{"formula": "HCl/Si-terminated NiSi₂(111) with an Ni precoverage of 15.6 nm⁻²", "case": "supercell area of 1.15 nm²", "xc": "rev-vdW-DF2", "shortest Cl–Ni bond length between adsorbate and surface [Å]": 2.39, "Cl–H bond distance in the adsorbate [Å]": 1.30}